Compound	Symmetry	Case	Method	Remark	Result
bare W(100) surface	-	one impact of a neutral 15 eV He atom, incident along the normal, on a line that passes 0.53 Å from W at the top and 1.73 Å from W 1.5 Å below the top, slab at 0 K, at the moment of the greatest force on the projectile	r2SCAN molecular dynamics	one trajectory, not a mean	F_projectile 55.2 eV/Å; rNN(projectile–W) 1.14 Å; projectile depth below the topmost host atom (negative if above) -0.97 Å; Ek(projectile) 2.90 eV
the gas-phase ion-pair formation e⁻ + GaMe2(StBu) → GaMe(StBu)⁺ + CH3⁻ + e⁻	-	-	r2SCAN-D4//ωB97X-D3(BJ)	not checked against measurements	0 K thermochemical threshold energy 9.14 eV
gas-phase ion-pair formation e⁻ + GeCp(OH) → GeCp⁺ + OH⁻ + e⁻	-	-	PBE0-D3(BJ)//ωB97X-D3(BJ)	not checked against measurements	0 K thermochemical threshold energy 7.68 eV
bixbyite In2O3	Ia-3	Ga on In's site, charge 0, on the In site with 6 O at 2.18 Å, atom: In with 6 O at 2.18 to 2.20 Å, 5.1 Å from the defect	r2SCAN	-	net Bader charge on In in the ground state 1.94 e; Bader charge difference Δq of In (defective minus pristine crystal) 0.00 e